First-principles data

1. orthorhombic HfO₂ (space group No. 29), H interstitial defect complexed with Hf-site Ta, defect charge -2, C1 point symmetry: RPBE at r2SCAN's lattice bond length H-Ta (at the defect) 1.782 Å